* Rh Σ5 (001) twist GB (fcc) with Sn, Γ = 1/0.72 atoms/nm²: r2SCAN (remark: only its sign was checked against measurements) Rice-Wang change in cleavage work per impurity atom (negative when embrittling), impurity at its minimum-energy site on either cleaved surface -0.95 eV, solute-induced change in work of separation, with the solute at its most stable site on either fracture surface -0.21 J/m²
* La impurity at the Sigma 3 (111) symmetric tilt boundary about [1-10] in bcc Mo, Γ = 1/0.69 atoms/nm²: PBEsol (remark: only its sign in r2SCAN was checked against measurements) Rice-Wang change in work of separation per solute atom, solute left in its as-cleaved position (negative if embrittling) -1.06 eV
* Mo_Al substitutional defect at the Σ5 (310)[001] symmetric tilt GB in CuAl2 (θ), Γ = 1/0.91 atoms/nm²: PBEsol (remark: not checked against measurements) Rice-Wang change in cleavage work per impurity atom (negative when embrittling), impurity at its minimum-energy site on either cleaved surface 0.16 eV
* V at the fcc Cu Σ5 (210)[001] symmetric tilt GB, Γ = 1/0.86 atoms/nm²: RPBE (remark: only its sign in r2SCAN was checked against measurements) Rice-Wang change in cleavage work per impurity atom (negative when embrittling), impurity at its minimum-energy site on either cleaved surface -0.04 eV
* interstitial B at the coincidence interface of Si-terminated CoSi2(111) with β-Si3N4(0001), area per solute 0.49 nm², supercell with 4:1 surface cells, rotation angle 0°, in-plane strains in Si3N4 of -1.2% and -1.2%: PBEsol (remark: the same calculation in r2SCAN missed its lab check; an idealized interface, with no sites tried inside the Si3N4; it's nearly two separate defects in one place; depends on the coverage, as the cell is narrow; the fracture surfaces are metastable) free-surface minus interface segregation energy per solute atom (Rice-Wang, negative = embrittling), with the solute on the CoSi2 fracture surface -0.15 eV
* interstitial O at the coincidence interface of B20 CoSi(001) with O-terminated α-quartz SiO2(0001), area per solute 1.54 nm², supercell with 8:7 surface cells, rotation angle 0°, in-plane strains in SiO2 of 2.9% and 1.8%: RPBE (remark: the same calculation in r2SCAN missed its lab check; an idealized interface, with no sites tried inside the SiO2; the partner has distorted; the host has moments that may be an artifact; the interface was relaxed in a higher electronic state; the conductor would break within itself first; the fracture surfaces are metastable; the bare oxygen-rich face may have a lower form) free-surface minus interface segregation energy per solute atom (Rice-Wang, negative = embrittling), with the solute on the CoSi fracture surface -0.06 eV
* Ge segregant at the Ti-terminated Ir(111)/TiN(111) coincidence interface, area per solute 1.02 nm², supercell with 16:13 surface cells, rotation angle 13.9°, in-plane strains in TiN of 0.8% and 0.8%: PBEsol (remark: the same calculation in r2SCAN missed its lab check; an idealized interface, with no sites tried inside the TiN; the conductor would break within itself first) Rice-Wang change in work of separation per solute atom, solute on the Ir fracture surface (negative if embrittling) -1.53 eV
* Ru substituting for Si at the coincidence interface of Si-terminated CoSi2(111) with two sheets of graphene, one solute atom per 1.10 nm², matched at 3:7 surface cells, rotated by 10.9°, graphene strained by 0.1% and 0.1%: r2SCAN+rVV10 (remark: the same calculation in r2SCAN missed its lab check; an idealized interface, with no sites tried inside the graphene) free-surface minus interface segregation energy per solute atom (Rice-Wang, negative = embrittling), with the solute on the CoSi2 fracture surface -0.03 eV, change in interfacial work of separation ΔW_sep per area, solute on the CoSi2 side after fracture 0.00 J/m²
* Sb segregant at the Ti-terminated Cu(111)/TiN(111) coincidence interface, area per solute 0.66 nm², supercell with 4:3 surface cells, rotation angle 30°, in-plane strains in TiN of -2.4% and -2.4%: r2SCAN (remark: this method missed its lab check; an idealized interface, with no sites tried inside the TiN; the conductor would break within itself first) free-surface minus interface segregation energy per solute atom (Rice-Wang, negative = embrittling), with the solute on the TiN fracture surface -2.12 eV, change in interfacial work of separation ΔW_sep per area, solute on the TiN side after fracture -0.51 J/m²
* Cu at the Σ9 (114)[1-10] symmetric tilt grain boundary in bcc W, one solute atom per 0.85 nm²: r2SCAN (remark: only its sign was checked against measurements) Rice-Wang change in work of separation per solute atom, solute left in its as-cleaved position (negative if embrittling) -0.92 eV, ΔW_sep (solute at its as-cleaved surface site) -0.17 J/m²
* In at the fcc Ir Σ5 (310)[001] symmetric tilt GB, Γ = 1/0.94 atoms/nm²: PBEsol (remark: only its sign in r2SCAN was checked against measurements) Rice-Wang change in cleavage work per impurity atom (negative when embrittling), impurity at its minimum-energy site on either cleaved surface -1.65 eV